C10H8N6 (space group P21/c)
functional: r²SCAN+rVV10
electron effective mass me* along the b direction: 1.4 m_0
effective electron mass at 3° to the a direction: 6.2 m_0
electron mass 3° off the ab-plane normal: 33 m_0

CsAg2MoCl8 (space group P-1)
functional: DFT-HSE06
theoretical band gap Eg: 0.00 eV

Ba8IrAu2Zn (space group P2/m)
functional: DFT-r2SCAN
absolute value of the spin moment μS at the Zn site (SOC included): 0.18 Bohr magnetons

CdAlCl4 (space group P-1)
functional: r²SCAN+rVV10
G-modulus: 6.1 GPa
tensile modulus: 15.4 GPa
Poisson's ratio (μ): 0.27
calculated density: 2.92 g/cc
bulk modulus: 11.2 GPa
universal anisotropy index A^U: 0.81

Zr2IrAs (space group P21/m)
functional: DFT-r2SCAN
second-order elastic constant C11: 271 GPa
second-order elastic constant C12: 126 GPa
second-order elastic constant C13: 99.2 GPa
second-order elastic constant C22: 236 GPa
second-order elastic constant C23: 114 GPa
second-order elastic constant C33: 205 GPa

HfTa4Nb2 (space group Ama2)
functional: DFT-r2SCAN
Drude plasma frequency: 2.34 eV
RMS Fermi velocity: 2.48 ×10⁵ m/s
resistivity–mean free path product (ρλ): 24.0 ×10⁻¹⁶ Ω m²
minimum plasma energy ħω_p: 2.10 eV
ωp,max: 2.73 eV
figure of merit ρλ along the optimal transport axis: 18.4 ×10⁻¹⁶ Ω m²

potassium manganese chloride (KMnCl3) (space group P4/mbm)
functional: r²SCAN+SOC
MCA constant: 0.0077 MJ/m³
magneto-crystalline anisotropy energy E_MCA: 0.0060 meV per magnetic atom

Ca4Ag2ZnGa (space group R-3m)
functional: DFT-r2SCAN
ε1 at 633 nm: -5.0
imaginary permittivity ε″ at 633 nm: 3.9

ordered SrIn1.5Ga2.5 (space group P-4m2)
functional: DFT-r2SCAN
number of electrons in occupied 5s states per In atom: 1.1
In 5s-band center vs. EF (occupied states): -6.14 eV
number of electrons in occupied 5p states per In atom: 2.3
In 5p-band center vs. EF (occupied states): -3.24 eV
number of electrons in occupied 4s states per Ga atom: 1.1
Ga 4s-band center vs. EF (occupied states): -6.42 eV

Y2Co2Ag (space group P4/mbm)
functional: DFT-r2SCAN
mean Y Bader volume: 15.8 Å³
mean Co Bader volume: 20.5 Å³
mean Ag Bader volume: 26.2 Å³

Cs2Mn3Te4 (space group Ibam)
functional: r²SCAN+rVV10
dE_g/dP: -89.1 meV/GPa
theoretical dE_g/d ln V: 1.96 eV
theoretical direct-gap volume deformation potential aV: 2.06 eV
normalized volume derivative of the magnetic moment, (V/M)(dM/dV): 0.14
bulk modulus: 22.0 GPa

C10H10Cl2N2S2Zn (space group C2/c)
functional: r²SCAN+rVV10
EFG tensor eigenvalue Vzz for N: 2.80 ×10²¹ V/m²
asymmetry parameter of the electric field gradient at N: 0.94
N NQCC (absolute value): 1.38 MHz
N NQR frequency ν_NQR (highest line): 1.36 MHz
EFG tensor eigenvalue Vzz for Zn: -0.58 ×10²¹ V/m²
asymmetry parameter of the electric field gradient at Zn: 0.06